DFT results

| Compound | Space group | System | experiment | Functional | Remark | Result |
|---|---|---|---|---|---|---|
| chalcopyrite CdGeAs₂ | - | -0.75% (001) biaxial strain | unstrained CdGeAs2 (chalcopyrite, I-42d): band gap 0.53 eV (298 K) | HSE06 hybrid DFT | - | calculated E_g (direct) 0.329 eV |
| Mo₂HfCN₂ | P3m1, trigonal | - | - | DFT (PBE) | - | mean density of states in a window of roughly ±0.2 eV centred on E_F 0.477 states/eV per atom |
| CaGeCO | P3m1, trigonal | - | - | r2SCAN meta-GGA | - | calculated band gap E_g 0.00 eV |
| SbNbC₂ | P6₃mc, hexagonal | - | - | PET-MAD-S 1.6 (machine-learned potential) | doubtful: it relaxed to a cell whose proportions differ from the given one's by over 8% | lowest zone-center optical phonon frequency (negative if imaginary) 31.67 cm⁻¹ |
| HfSiC₂ | P6₃mc, hexagonal | +1.5% (0001) biaxial strain | - | GW (G₀W₀@PBEsol) | - | calculated E_g (direct) 1.567 eV |
| PbGeSi₁₄ | P4̄2m, tetragonal | +0.8% [001] uniaxial strain | - | DFT (PBE) | - | mean lateral strain ε_lat -0.218 % |
| InSe | Pnnm | - | InSe (hexagonal): Debye temperature 190 K | DFT (PBE) | - | Debye temperature from elastic constants 168.4 K |
| ordered In₀.₅Ga₀.₅Se | I222, orthorhombic | - | - | DFT (PBE) | - | d_max from In to its first coordination shell 3.451 Å |
| Mg₂PbBr₆ | - | two-dimensional crystal | - | DFT (PBEsol) | - | ⟨d_NN⟩ 2.707 Å; height difference Δz between the highest and lowest atoms 3.305 Å; unit cell dimension a 3.941 Å; unit-cell parameter b 21.17 Å; average of the 6 shortest interatomic distances from the Pb site 2.999 Å |
| HfZr4O10 | R-3m | - | - | DFT (PBE) | - | unit cell dimension a 3.613 Å; c-axis lattice parameter 44.26 Å; crystal density 7.004 g/cm3; ⟨d_NN⟩ 2.209 Å |
| Au | - | - | C44 42 GPa (fcc, 298 K) | optB88-vdW | - | C44 27.40 GPa |
| ScYO₃ | R3c, rhombohedral | -1.5% [0001] uniaxial strain | unstrained ScYO3 (perovskite, Pnma): density 4.931 g/cm³ (from unit-cell volume) | r2SCAN meta-GGA | - | unit cell dimension a 5.589 Å; c-axis lattice parameter 14.20 Å; crystal density 4.719 g/cm3; ⟨d_NN⟩ 2.104 Å; shortest O–X distance (X in the first shell) 2.071 Å; d_max from O to its first coordination shell 2.360 Å |